cubic V3Ga2N in P4132, cubic by TPSS (remark: doubtful: it includes the strain energy of another functional's geometry) => formation energy -0.66 eV per atom
FeLi3 in Pm-3m by optB88-vdW (remark: doubtful: it includes the strain energy of another functional's geometry) => formation energy 0.42 eV per atom
orthorhombic Mn2Co in Fmmm, orthorhombic by PBEsol => formation energy 0.15 eV per atom
KCu2NiF7 in C2/c by PBE+U => formation energy -2.14 eV per atom
tetragonal TiTaNbCo9 in P4mm, tetragonal by MS2 => formation energy -0.24 eV per atom
orthorhombic In2B4As3P3 in Amm2, orthorhombic by PBE+D3(BJ) => formation energy 0.22 eV per atom
Ir2PtNiGe4 in Pm by r²SCAN (remark: doubtful: it includes the strain energy of another functional's geometry) => formation energy -0.40 eV per atom
cubic ordered Ta0.5Nb0.5Co2 in F-43m, cubic by PBEsol => formation energy -0.23 eV per atom
cubic ordered Hf0.25Zr0.75Se2 in P-43m, cubic by LDA => formation energy -1.15 eV per atom
orthorhombic PtCoGe2 in Pmc21, orthorhombic by SevenNet-l3i5 (machine-learned potential) => formation energy -0.36 eV per atom
In6AlP4As3 in R3m by PBEsol => formation energy -0.23 eV per atom
monoclinic Sn2CO6 in C2, monoclinic by PBEsol => formation energy -1.31 eV per atom
LuCdSn in F-43m by SevenNet-0 (machine-learned potential) => formation energy -0.28 eV per atom
orthorhombic W2MoO9 in Cmmm, orthorhombic by r²SCAN (remark: doubtful: it includes the strain energy of another functional's geometry) => formation energy -2.19 eV per atom
trigonal ordered WSe0.5Te1.5 in P3m1, trigonal by rev-vdW-DF2 => formation energy -0.16 eV per atom
hexagonal Sc2Pb in P63/mmc, hexagonal by AM05 => formation energy -0.40 eV per atom
Ho6Ni6P17 in I-43m by PBE => formation energy -0.83 eV per atom
cubic FeCuMn4O8 in F-43m, cubic by PBEsol (remark: not the ground state) => formation energy -1.50 eV per atom
orthorhombic Pb2BiTaO6 in Pmm2, orthorhombic by PBE (remark: doubtful: it includes the strain energy of another functional's geometry) => formation energy -1.71 eV per atom
ReMoSSe3 in P3m1 by MACE-MPA-0 (machine-learned potential) (remark: doubtful: it includes the strain energy of another functional's geometry) => formation energy -0.42 eV per atom
Hf3Si3N8 in Pm by PW91 (remark: doubtful: it includes the strain energy of another functional's geometry) => formation energy -1.27 eV per atom
monoclinic Pt2Pd2GeSi3 in Pm, monoclinic by PBEsol => formation energy -0.63 eV per atom
hexagonal ordered MoS1.5Se0.5 in P-6m2, hexagonal, P-6m2-ordered, unlike-pair fraction 15% by PBE+D3(BJ) => formation energy -0.93 eV per atom
zinc-blende MgO by r²SCAN => formation energy -2.89 eV per atom [experimental value: MgO (periclase, Fm-3m): formation enthalpy -601.5 kJ/mol (298 K, assessed for consistency with phase equilibria)]